HSE06 hybrid DFT gives a vacant Si site near the interface of SiO2 on 4H-SiC(1-100) (in 4H-SiC, d = 2.8 Å from interface 1, site CN = 4 (C)) (remark: one site in one model; the defect moves or rebonds away from this site) a total spin moment in charge state 0 of 2 Bohr magnetons, a d(C–C), shortest across the vacancy in the 0 charge state of 1.57 Å and a Hirshfeld spin moment of the C atom carrying the most spin, charge state 0 of 0.49 Bohr magnetons.